First-principles data

wurtzite BeO (space group P6_3mc), W_i migration, +2 charge state, unpaired electrons: 2 by hybrid DFT (HSE06) → migration energy in the (0 0 1) plane 1.49 eV